First-principles data

crystal & space group & case & method & result \\
\hline
ordered ScSi$_{1.5}$Ge$_{1.5}$ & C2/m & - & r2SCAN & density of states N(E) averaged over approximately E$_{F}$ ± 0.4 eV 0.331 states/eV per atom; shear modulus (VRH average) 66.33 GPa; aggregate Young's modulus Y (VRH) 160.3 GPa; Poisson's ratio ν$_{H}$ in the Hill approximation 0.208; v$_{L}$ (polycrystal) 6.232 km s⁻¹; polycrystalline shear wave velocity 3.784 km s⁻¹ \\
Sr$_{2}$Pd$_{4}$GeBi$_{3}$ & P$\bar{4}$m2 & neutral antisite Pd on the Bi sublattice (PdBi) (4-fold site), 30 atoms/cell & PBEsol & density of states N(E) averaged over approximately E$_{F}$ ± 0.4 eV 0.524 states/eV per atom \\
Mg4Co & C2/c & Ni substituting for Co, 1 in 6 & HSEsol & density of states N(E) averaged over approximately E$_{F}$ ± 0.4 eV 0.319 states/eV per atom; spin polarization around the Fermi energy -9.84 %; net spin magnetisation per cell 7.532 μ_B; largest single-site spin moment (m$_{max}$) 1.777 μ_B \\
IrRh$_{4}$ & - & thin (110)-oriented layer, slab thickness ca. 8 Å, Miller indices {210} in the underlying cubic lattice, Cu substitution at the outermost Rh positions & HSE06 & theoretical E$_{g}$ 0.00 eV \\